Calculated properties

| Compound | Space group | Method | Remark | net spin moment [μ_B/atom] |
|---|---|---|---|---|
| monoclinic Ti₄C | C2/m, no. 12 | r²SCAN | the magnetic order is undecided | 0.00 |